DFT results

r2SCAN+rVV10 run on NiMnO3 [Cmcm] finished: crystallographic density Dx = 5.50 g cm⁻³, E_compound − E_competing phases = 255 meV/atom, cohesive energy Ec = 4.93 eV atom⁻¹, density of states at the Fermi energy = 0.25 per eV per atom
DFT (r2SCAN) run on Na₂MgSiO₄ [Pc] finished: crystallographic density Dx = 2.68 g cm⁻³, E_compound − E_competing phases = -9 meV/atom, cohesive energy Ec = 5.16 eV atom⁻¹
DFT (r2SCAN) run on PdSe [P4₂/m] finished: compression modulus = 103 GPa
DFT-PBE run on Ta₄ReNi₄Os [P4/mmm] finished: total magnetic moment per atom = 0.00 μB/atom
r2SCAN+rVV10 run on ZnSn2Cl6 [C2] finished: atomic volume = 27.2 Å³ per atom
r2SCAN+U run on Li₂Ni₂TiO₅ [Cm] finished: atomic volume = 9.0 Å³ per atom
DFT (r2SCAN) run on LuPaO4 [I41/amd] finished: crystallographic density Dx = 10.37 g cm⁻³, E_compound − E_competing phases = -126 meV/atom, cohesive energy Ec = 7.66 eV atom⁻¹
DFT (r2SCAN) run on CsCaNi₄As₄ [P4/mmm] finished: total magnetic moment per atom = 0.00 μB/atom